Computed values

ScZr3Ni8 in R3m
functional: r2SCAN
imaginary part of the interband dielectric function at 3 eV: 17
imaginary part of the interband dielectric function at 5 eV: 7.5

La6Zn5Al in Cmmm
functional: r2SCAN
imaginary part of the interband dielectric function at 3 eV: 8.5
imaginary part of the interband dielectric function at 5 eV: 5.5

rock-salt plutonium monotelluride
functional: r²SCAN+rVV10
imaginary part of the interband dielectric function at 3 eV: 4.9
imaginary part of the interband dielectric function at 5 eV: 7.2

hafnium ditelluride in P6_3mc
functional: r²SCAN+rVV10
imaginary part of the interband dielectric function at 3 eV: 4.4
imaginary part of the interband dielectric function at 5 eV: 8.3